Computed values

- β-germanium nitride, external pressure of 15 GPa: PBEsol low-frequency dielectric constant 10.8; vs experiment: Ge3N4 (phase not stated): static permittivity = 6.5 (film)